BaScAs in P4/nmm, No. 129 | HISS | computed band gap: 0.0 eV
ZrCu2In, film with its surfaces parallel to the (110) planes, about 9 Å thick, with Co for the outermost Cu | DFT-HSE06 (remark: doubtful) | net moment: 0.4 μB/atom
ZrBi in P213, neutral Bi-on-Zr antisite, 32-atom cell | BEEF-vdW | density of states within about 0.4 eV of the Fermi level: 0.543 states/eV per atom
Ba2AgSbO6 in I4/m, neutral Sb vacancy, 50-atom cell | r2SCAN+D3(BJ) (remark: doubtful) | computed widest gap near the Fermi level: 0.232 eV
LiZrCoGe in F-43m, neutral Co vacancy, 32-atom cell, from the pure elements | DFT (LDA) (remark: doubtful) | defect formation energy: 2.6 eV
Li3Al2GaS6 in Cm | DFT-PBEsol | density: 2.678 g/cm³ | mean distance to the nearest neighbour: 2.401 Å | lattice constant a: 6.104 Å | lattice constant b: 10.57 Å | lattice constant c: 6.795 Å | β of the conventional cell: 107.6 °
HfIrGa5 in P4/mmm, No. 123 | DFT-PBEsol | density of states within about 0.4 eV of the Fermi level: 0.363 states/eV per atom
Hf4PdCu in P4/mmm, No. 123, neutral palladium monovacancy, 54-atom cell, from the pure elements | DFT (LDA) (remark: doubtful: it includes the strain energy of another functional's geometry) | defect formation energy: 2.7 eV
Co8N in Fm-3m, No. 225 | DFT-HSE06 | computed band gap: 0.0 eV
ScWO4 in Cmmm, No. 65 | DFT-PBEsol | volume: 11 Å³/atom
HgZnC4N4S4 in P1, No. 1, phosphorus substituting for sulfur, 1 in 8 | DFT-PBEsol (remark: doubtful: it relaxed to a cell whose proportions differ from the given one's by over 8%) | substitution energy: 1.6 eV
MnFe3Co3Pt in P4mm, No. 99, neutral cobalt monovacancy (next to 6 Co, 2 Fe, 2 Mn and 2 Pt), 32-atom cell | DFT-PBEsol (remark: not the ground state) | density of states within about 0.4 eV of the Fermi level: 1.256 states/eV per atom | spin polarisation near the Fermi level: -10.10 % | net spin moment of the cell: 60.63 μB | largest spin moment on one atom: 3.095 μB